First-principles data

r²SCAN+D3(BJ) run on akimotoite (MgO3Si), substitutional Pd impurity at the Si site, site fraction 1/14 (remark: doubtful: it includes the strain energy of another functional's geometry) finished: substitution energy = 7.86 eV
r2SCAN run on CuLaO3 (space group R-3c), substitutional Mg impurity at the La site, site fraction 1/8 finished: substitution energy = 5.30 eV
r2SCAN run on Mg9Si5 (space group P63/m), Mn substituting for Mg (4-fold site), 1 in 18 finished: substitution energy = 0.16 eV
MACE-MPA-0 (machine-learned potential) run on ordered Ge0.5Si0.5O2 (space group Cmmm), substitutional H impurity at the O site (next to 1 Ge and 2 Si), site fraction 1/16 finished: substitution energy = 4.82 eV
r2SCAN run on Cu3AsSe4 (space group I-42m), Cd substituting for As, 1 in 4 finished: substitution energy = -0.74 eV
MS1 run on MoS8Ta2W (space group P-6m2), substitutional Nb impurity at the W site, site fraction 1/4 (remark: doubtful: it includes the strain energy of another functional's geometry) finished: substitution energy = -1.02 eV
rVV10 run on Mo3Se5Te3W (space group Pm), substitutional Bi impurity at the Te site (site 2 of 3), site fraction 1/6 finished: substitution energy = 1.27 eV
mBEEF run on Hg5Zn2Se7 (space group P1), Sb substituting for Se (site 2 of 4), 1 in 14 (remark: doubtful: it includes the strain energy of another functional's geometry) finished: substitution energy = 1.30 eV
r2SCAN run on BeCdSe2 (space group Pna21), substitutional Sb impurity at the Se site (site 1 of 2), site fraction 1/16 finished: substitution energy = 2.92 eV
AM05 run on Al3As6B2In (space group P1), substitutional Si impurity at the B site (site 1 of 2), site fraction 1/4 (remark: doubtful: it includes the strain energy of another functional's geometry) finished: substitution energy = -1.02 eV
HSE06 run on ZnAlPS (space group R3m), B substituting for Zn, 1 in 16 (remark: doubtful) finished: substitution energy = 4.12 eV
PET-OMat-S (machine-learned potential) run on Cr3NPd (space group R-3m), substitutional Ni impurity at the Pd site, site fraction 1/7 finished: substitution energy = 0.35 eV
PBEsol run on rhombohedral BiAlO3 (space group R3c), Cr substituting for Al, 1 in 8 finished: substitution energy = 2.89 eV
HSE06 run on Cu5Rh2 (space group P-1), substitutional Pt impurity at the Cu site (next to 8 Cu and 4 Rh), site fraction 1/20 finished: substitution energy = -0.38 eV
TM run on TiAl3-type InPd3, substitutional Ca impurity at the Pd site (site 2 of 2), site fraction 1/24 (remark: doubtful: it includes the strain energy of another functional's geometry) finished: substitution energy = 0.08 eV
rev-vdW-DF2 run on NiPd2Sn4 (space group R-3m), substitutional Sb impurity at the Sn site (7-fold site), site fraction 1/16 (remark: doubtful: it includes the strain energy of another functional's geometry) finished: substitution energy = 0.18 eV